Simulation summary

potassium yttrium zirconium sulfide K$_2$Y$_2$ZrS$_6$ (C2/m) by r2SCAN+rVV10 => volume 26.6 Å³ per atom
KHf$_2$As$_3$O$_{12}$ (R$\bar{3}$c) by r2SCAN => volume 16.1 Å³ per atom
BiHgF5 (C2/c) by r2SCAN => volume 14.8 Å³ per atom
Ta$_6$Mo$_5$Ir intermetallic (Immm) by r2SCAN => volume 16.5 Å³ per atom
barium bismuth fluoride BaBi$_2$F$_{11}$ (Ibam) by r2SCAN => volume 18.6 Å³ per atom
Li3SnV4O12 (P1) by r2SCAN+U => volume 9.9 Å³ per atom
Rb3Ce3ZrS8 (R-3m) by r2SCAN+rVV10 => volume 30.2 Å³ per atom
strontium chromium selenide SrCr$_5$Se$_8$ (Cm) by r2SCAN => volume 21.7 Å³ per atom